Calculations on TiCoNiGe in I-4m2, no. 119 with r2SCAN yield a Ti 3d PDOS per atom integrated over occupied states of 3.0, an occupied Ti 3d band centre relative to E_F of -2.69 eV, a Co 3d PDOS per atom integrated over occupied states of 7.9, an occupied Co 3d band centre relative to E_F of -2.28 eV, a Ni 3d PDOS per atom integrated over occupied states of 8.9 and an occupied Ni 3d band centre relative to E_F of -2.61 eV. With r2SCAN, we obtain for Sc2Ni3Ga5 in Cmc21, no. 36 a Sc 3d PDOS per atom integrated over occupied states of 1.9, an occupied Sc 3d band centre relative to E_F of -2.10 eV, a Ni 3d PDOS per atom integrated over occupied states of 8.9, an occupied Ni 3d band centre relative to E_F of -2.04 eV, a Ga 4s PDOS per atom integrated over occupied states of 1.1 and an occupied Ga 4s band centre relative to E_F of -6.75 eV. With r2SCAN, we obtain for Ce5Sn3 in P63/mcm, no. 193 a Sn 5p PDOS per atom integrated over occupied states of 2.9 and an occupied Sn 5p band centre relative to E_F of -1.56 eV. Calculations on La2Ge in P-62m, no. 189 with r2SCAN yield a Ge 4p PDOS per atom integrated over occupied states of 3.0 and an occupied Ge 4p band centre relative to E_F of -1.70 eV. Calculations on RbCa(NH2)3 in C2/c, no. 15 with r2SCAN yield a Rb 4p PDOS per atom integrated over occupied states of 6.0, an occupied Rb 4p band centre relative to the VBM of -10.73 eV, a N 2p PDOS per atom integrated over occupied states of 4.5, an occupied N 2p band centre relative to the VBM of -2.76 eV, a H 1s PDOS per atom integrated over occupied states of 0.4 and an occupied H 1s band centre relative to the VBM of -5.89 eV. Calculations on Hf3RhC in Cmcm, no. 63 with r2SCAN yield a Hf 5d PDOS per atom integrated over occupied states of 2.9, an occupied Hf 5d band centre relative to E_F of -2.40 eV, a Rh 4d PDOS per atom integrated over occupied states of 8.3, an occupied Rh 4d band centre relative to E_F of -2.99 eV, a C 2p PDOS per atom integrated over occupied states of 3.4 and an occupied C 2p band centre relative to E_F of -3.29 eV. With r2SCAN, we obtain for perovskite BiRhO3 an O 2p PDOS per atom integrated over occupied states of 4.9 and an occupied O 2p band centre relative to the VBM of -4.36 eV. With r2SCAN, we obtain for Ba2HfTiO6 in P4mm, no. 99 an O 2p PDOS per atom integrated over occupied states of 5.1 and an occupied O 2p band centre relative to the VBM of -2.00 eV. With r2SCAN, we obtain for tetracalcium phosphate (Ca4O(PO4)2) a P 3p PDOS per atom integrated over occupied states of 1.0, an occupied P 3p band centre relative to the VBM of -5.34 eV, an O 2p PDOS per atom integrated over occupied states of 5.2 and an occupied O 2p band centre relative to the VBM of -2.74 eV. With r2SCAN+rVV10, we obtain for As2OS2 in P1, no. 1 an As 4s PDOS per atom integrated over occupied states of 1.7, an occupied As 4s band centre relative to the VBM of -9.47 eV, an As 4p PDOS per atom integrated over occupied states of 2.1, an occupied As 4p band centre relative to the VBM of -3.98 eV, an O 2p PDOS per atom integrated over occupied states of 4.8 and an occupied O 2p band centre relative to the VBM of -4.48 eV. Calculations on C14H26CoO20S2 in P-1, no. 2 with r2SCAN+U+rVV10 yield an O 2p PDOS per atom integrated over occupied states of 4.9, an occupied O 2p band centre relative to the VBM of -4.42 eV, a S 3p PDOS per atom integrated over occupied states of 1.5 and an occupied S 3p band centre relative to the VBM of -7.34 eV. With r2SCAN, we obtain for Na2Rh2GeO6 in C2/m an O 2p PDOS per atom integrated over occupied states of 5.0 and an occupied O 2p band centre relative to the VBM of -4.25 eV. Calculations on Ac2CoFeO6 in P4/mmm with r2SCAN+U yield an Ac 5f PDOS per atom integrated over occupied states of 0.4, an occupied Ac 5f band centre relative to the VBM of -2.73 eV, an O 2p PDOS per atom integrated over occupied states of 4.9 and an occupied O 2p band centre relative to the VBM of -2.63 eV. Calculations on Y2Rh5B2Sb in P4/mbm, no. 127 with r2SCAN yield a Sb 5s PDOS per atom integrated over occupied states of 1.5, an occupied Sb 5s band centre relative to E_F of -10.80 eV, a Sb 5p PDOS per atom integrated over occupied states of 3.3 and an occupied Sb 5p band centre relative to E_F of -4.68 eV. With r2SCAN, we obtain for ZrRhAuZn in I-4m2, no. 119 a Zn 3d PDOS per atom integrated over occupied states of 9.9 and an occupied Zn 3d band centre relative to E_F of -7.99 eV. With r2SCAN+rVV10, we obtain for Bi2MoO4(TeO3)2 in C2/c, no. 15 a Te 5s PDOS per atom integrated over occupied states of 1.3, an occupied Te 5s band centre relative to the VBM of -8.09 eV, a Te 5p PDOS per atom integrated over occupied states of 1.9, an occupied Te 5p band centre relative to the VBM of -4.22 eV, an O 2p PDOS per atom integrated over occupied states of 4.9 and an occupied O 2p band centre relative to the VBM of -2.82 eV.